1. Co3Ga [P63/mmc]: HSE06 calculated energy gap 0.00 eV
2. MnNi2Cu [I4/mmm]: r2SCAN calculated energy gap 0.00 eV
3. K2ThPuSe4 [P2/m]: HSE06 calculated energy gap 0.00 eV
4. NaLaCoWO6 [P21]: HSE06 calculated energy gap 3.61 eV
5. LiNpCu2P2 [P-3m1]: r2SCAN calculated energy gap 0.00 eV
6. Ag3MoCl8 [C222]: HSE06 calculated energy gap 0.00 eV
7. BaPdO2 [Cmcm]: HSE06 calculated energy gap 3.40 eV
8. Sm2(CN2)3 [C2/m]: HSE06 (remark: 4f levels left out) calculated energy gap 3.57 eV
9. Sr4LaCo5O15 [C2]: HSE06 calculated energy gap 0.00 eV
10. Hf3Pt4Si4 [Immm]: r2SCAN calculated energy gap 0.00 eV
11. TlCrGeSe3 [P21/m]: HSE06 calculated energy gap 0.38 eV
12. ZnN2F2 [P-3m1]: HSE06 calculated energy gap 7.40 eV
13. FrLiCO3 [P21/c]: r2SCAN calculated energy gap 4.74 eV
14. CsBrF4 [Immm]: HSE06 calculated energy gap 5.17 eV
15. C12H10Br3N3O2 [P-1]: r2SCAN+rVV10 calculated energy gap 1.37 eV
16. C10H4Cl6N2 [C2/c]: HSE06 calculated energy gap 4.09 eV